Simulation summary

SevenNet-0 (machine-learned potential) run on Sr₃ZrTi₂O₉ (space group P-3m1) (remark: without LO-TO splitting) finished: highest optical phonon frequency at Γ = 819 cm⁻¹